PET-OMAD-S (machine-learned potential) run on SnCdSeTe (R3m, rhombohedral), neutral antisite tin on the selenium sublattice, relative to the pure elements, supercell of 28 atoms finished: formation enthalpy = 1.4 eV
PET-MAD-S 1.6 (machine-learned potential) run on HfTi3N4 (R-3m, rhombohedral), neutral vacancy on the hafnium sublattice, relative to the pure elements, supercell of 32 atoms finished: formation enthalpy = 2.2 eV
PBEsol run on Mg2SiO4 (Pbam, orthorhombic), neutral interstitial magnesium, relative to the pure elements, supercell of 28 atoms finished: formation enthalpy = 7.1 eV
PET-OMat-S+D3(BJ) (machine-learned potential) run on Ca2Mg4AsBi3 (P3m1, trigonal), neutral vacancy on the magnesium sublattice (site 1 of 4), relative to the pure elements, supercell of 30 atoms finished: formation enthalpy = 1.7 eV
MACE-MPA-0 (machine-learned potential) run on Ba3HfSn2O9 (P4/mmm, tetragonal), neutral hydrogen in an interstitial position, relative to the pure elements, supercell of 30 atoms finished: formation enthalpy = 0.3 eV
rev-vdW-DF2 run on Nb2WMoSe8 (Pmm2), neutral Nb vacancy (site 2 of 2), 24-atom cell, from the pure elements finished: formation enthalpy = 4.1 eV
optB88-vdW run on GaAlNAs (P3m1, trigonal), neutral antisite gallium on the aluminum sublattice (site 1 of 3), relative to the pure elements, supercell of 36 atoms (remark: doubtful: it includes the strain energy of another functional's geometry) finished: formation enthalpy = 0.7 eV
PET-OMAD-S (machine-learned potential) run on Mg4P2Se (P4/mmm), neutral Se interstitial, 28-atom cell, from the pure elements finished: formation enthalpy = -2.8 eV
rSCAN run on SiC (R3m, rhombohedral), neutral antisite silicon on the carbon sublattice, +2% biaxial (111) strain, 54-atom supercell, C-rich conditions (remark: doubtful: it includes the strain energy of another functional's geometry) finished: formation enthalpy = 4.4 eV
PBE run on NaLiO (P63/mmc, hexagonal), neutral vacancy on the sodium sublattice, relative to the pure elements, supercell of 24 atoms finished: formation enthalpy = 2.2 eV
MACE-MPA-0 (machine-learned potential) run on Hf4Ti2SiGeO16 (P-4m2), neutral Ti-on-Hf antisite (site 1 of 3), 24-atom cell, from the pure elements finished: formation enthalpy = 3.1 eV
PBE run on AuCuAl4 (I422), neutral Al-on-Au antisite, 24-atom cell, from the pure elements (remark: doubtful: it includes the strain energy of another functional's geometry) finished: formation enthalpy = 0.8 eV
SevenNet-l3i5 (machine-learned potential) run on MnS (R-3m), neutral Mn vacancy, 28-atom cell, Mn-rich finished: formation enthalpy = 0.0 eV
PBEsol run on Cd3SSeTe (P3m1, trigonal), neutral antisite tellurium on the sulfur sublattice, 24-atom supercell, -1.5% in-plane biaxial strain, (0001)-oriented in the ordered crystal's frame, pure-element reservoirs finished: formation enthalpy = 0.6 eV
MACE-MPA-0 (machine-learned potential) run on open-framework Si (Si24), neutral single vacancy (site 3 of 3), relative to the pure elements, supercell of 60 atoms finished: formation enthalpy = 2.4 eV
rev-vdW-DF2 run on TiWMoC2 (R3m, rhombohedral), neutral hydrogen in an interstitial position, relative to the pure elements, supercell of 35 atoms (remark: doubtful: it includes the strain energy of another functional's geometry) finished: formation enthalpy = -0.4 eV
LAK run on C15 YIr2, neutral antisite iridium on the yttrium sublattice, supercell of 24 atoms, under yttrium-rich conditions (remark: doubtful: it includes the strain energy of another functional's geometry) finished: formation enthalpy = 4.6 eV
PW91 run on Mg2SSe (R-3m, rhombohedral), neutral antisite selenium on the sulfur sublattice, relative to the pure elements, supercell of 28 atoms (remark: doubtful: it includes the strain energy of another functional's geometry) finished: formation enthalpy = 0.5 eV
PBEsol run on GaSe, neutral vacancy on the selenium sublattice in a sheet, supercell of 36 atoms, under gallium-rich conditions finished: formation enthalpy = 1.6 eV
PBEsol run on BAlP2 (R3m, rhombohedral), neutral vacancy on the aluminum sublattice, relative to the pure elements, supercell of 28 atoms finished: formation enthalpy = 2.2 eV
MACE-MPA-0 (machine-learned potential) run on KLiTa2O6 (Pmm2, orthorhombic), neutral vacancy on the oxygen sublattice (site 3 of 4), relative to the pure elements, supercell of 30 atoms finished: formation enthalpy = 5.5 eV
PBE run on Ge3SiO8 (P2/m), neutral Ge vacancy (site 2 of 2), 48-atom cell, from the pure elements finished: formation enthalpy = 11.1 eV
r2SCAN run on Heusler Co2MnGa, neutral antisite gallium on the cobalt sublattice, relative to the pure elements, supercell of 32 atoms (remark: doubtful: it includes the strain energy of another functional's geometry) finished: formation enthalpy = 0.4 eV
r2SCAN run on BaSrHfTiO6 (F-43m, cubic), neutral antisite strontium on the barium sublattice, relative to the pure elements, supercell of 40 atoms (remark: doubtful: it includes the strain energy of another functional's geometry) finished: formation enthalpy = 0.0 eV
LDA run on HfTiN2 (P4/mmm, tetragonal), neutral vacancy on the nitrogen sublattice (next to 4 Hf and 2 Ti), relative to the pure elements, supercell of 32 atoms finished: formation enthalpy = 4.1 eV
PET-OMat-S (machine-learned potential) run on eta-Hf3N2, neutral interstitial nitrogen, supercell of 35 atoms, under nitrogen-rich conditions finished: formation enthalpy = -3.5 eV
optB88-vdW run on Sn2Si3C4Ge (Cm, monoclinic), neutral antisite carbon on the silicon sublattice (next to 4 C), relative to the pure elements, supercell of 30 atoms (remark: doubtful: it includes the strain energy of another functional's geometry) finished: formation enthalpy = 4.7 eV
LDA run on WMoS3Te (Imm2, orthorhombic), neutral vacancy on the molybdenum sublattice (site 1 of 2), relative to the pure elements, supercell of 24 atoms (remark: doubtful: it includes the strain energy of another functional's geometry) finished: formation enthalpy = 6.8 eV
MACE-MPA-0+D3(BJ) (machine-learned potential) run on Mo4Se7Te (P3m1, trigonal), neutral vacancy on the selenium sublattice (site 3 of 7), relative to the pure elements, supercell of 48 atoms finished: formation enthalpy = 3.0 eV
PBE run on Au5Sb (R32, rhombohedral), neutral vacancy on the gold sublattice (next to 9 Au and 3 Sb), supercell of 24 atoms, under antimony-rich conditions (remark: doubtful: it includes the strain energy of another functional's geometry) finished: formation enthalpy = 0.3 eV
PBE run on TaSiC2 (P3m1), neutral Si vacancy (site 1 of 2), 32-atom cell, from the pure elements finished: formation enthalpy = 5.7 eV
SevenNet-0 (machine-learned potential) run on MgAg6Cl8 (Fm-3m, cubic), neutral vacancy on the silver sublattice, relative to the pure elements, supercell of 30 atoms finished: formation enthalpy = 0.0 eV